Within DSH+SOC, PbCdSn$_{2}$Se$_{4}$ (space group C2/m) (+1.5% isotropic strain within the (010) plane) is found to have a theoretical band gap of 0.4 eV.

GeF$_{4}$ (space group I-43m) (under an applied pressure of 1 GPa) was studied in r2SCAN+D3(BJ), where its theoretical band gap equals 6.3 eV.